[DFT-LDA] TiPd2 (space group I4/mmm), Au substituting for Ti, 20% Au: density of electronic states g(E) within roughly 0.4 eV on either side of the Fermi level = 0.653 states/eV per atom
[r²SCAN] TiNi₂Al₅, (100) film, ~8 Å thick, indexed on the ordered crystal's axes, outermost Al replaced by Ru: work function φ = 4.68 eV
[HSE] SrLaAgSe₃ (100) surface (space group #11), 22.9 Å thick layer: ionization potential = 5.66 eV
[r²SCAN] Ti₄Nb₂CN₅ (space group #12), Cl-for-N substitution (site 3 of 3), 1-in-15 replacement: density of electronic states g(E) within roughly 0.4 eV on either side of the Fermi level = 0.403 states/eV per atom
[PET-OMat-S (machine-learned potential)] Y₄Au₃Zn (110) surface (space group #123), 10.1 Å thick layer: surface formation energy = 0.89 J m-2
[MACE-MPA-0 (machine-learned potential)] Fe₆PdNi₅ (010) surface (space group #65), 15.9 Å thick layer: surface formation energy = 2.50 J m-2
[GGA-PBEsol] KH₂MnPO₅ (space group #31) (remark: not the ground state): net magnetization = 0.50 μB per atom
[PET-MAD-S 1.6+D3(BJ) (machine-learned potential)] WMoS₃Se (space group #26): formation enthalpy = -0.95 eV/atom
[HISS] Sr₂AuZn₃ (space group #69), neutral Sr vacancy (next to 4 Au and 8 Zn), 36-atom supercell: density of electronic states g(E) within roughly 0.4 eV on either side of the Fermi level = 0.519 states/eV per atom
[GGA-PBEsol] SrAgZn₂In (space group #5), Au-for-Ag substitution, 1-in-5 replacement: substitution energy = -0.78 eV
[PET-OMAD-S (machine-learned potential)] ordered Hf₀.₇₅Zr₀.₂₅N (space group #160), neutral Hf vacancy (site 1 of 3), 32 atoms per supercell, pure elements as reference: E_f = 3.50 eV
[r²SCAN] Mn₇AsP₃ (space group #187): net magnetization = 1.77 μB per atom
[PBEsol+SOC] Yb₂MnSe₄ (space group #141) (remark: doubtful; 4f moments left out): density of electronic states g(E) within roughly 0.4 eV on either side of the Fermi level = 0.029 states/eV per atom, maximum spin magnetic moment on a single atom = 4.136 Bohr magnetons, maximum absolute m_orb over all atomic sites = 0.013 Bohr magnetons
[rVV10] GeBi₂S₂Te₂ (space group #160): CBM effective mass = 0.30 m₀
[r²SCAN+rVV10] TiIr₂Co₃Al₂ (space group #115), neutral Al on the Co site (8-fold site), 32-atom supercell: density of electronic states g(E) within roughly 0.4 eV on either side of the Fermi level = 0.370 states/eV per atom, spin polarization ratio near the Fermi energy = 7.71 %, M_tot per cell = 16 Bohr magnetons, maximum spin magnetic moment on a single atom = 2.118 Bohr magnetons
[HSE] PbCdSn2Se4 (space group Pmmm) (remark: doubtful: it includes the strain energy of another functional's geometry): formation enthalpy = -0.49 eV/atom
[RS-DDH] In3Bi2SbS6 (space group Cm): theoretical energy band gap = 1.20 eV
[SCAN+rVV10] ordered Ta₁.₅Nb₁.₅In (space group #107) (remark: doubtful: it includes the strain energy of another functional's geometry): formation enthalpy = -0.07 eV/atom
[PET-MAD-S 1.6 (machine-learned potential)] Mg₂PtSn (0001) surface (space group #194), 4.2 Å thick layer: surface formation energy = 1.01 J m-2
[r²SCAN+SOC] Ta₄WRu (110) surface (space group #123), 9.0 Å thick layer: work function φ = 4.66 eV
[DFT-LDA] LaAu₂Ag₂ (100) surface (space group #139), 4.0 Å thick layer: work function φ = 4.36 eV
[vdW-DF-cx] Ca3Pd2In3Ge (space group P-62m), (10-10) surface, 19.7 Å film: work function φ = 2.55 eV
[HSE] hexagonal Ga₂S₃ (space group #169), Ti-for-Ga substitution (site 1 of 2), 1-in-12 replacement: lattice constant a = 6.549 Å, unit-cell edge length c = 18.08 Å, ⟨d⟩ from the doped site to its 4 NNs = 2.443 Å, change in average atomic volume = 0.500 %
[HSE12s+SOC] Sb₂AsSe₂ (space group #12), sheet, 2-layer slab: EA = 3.78 eV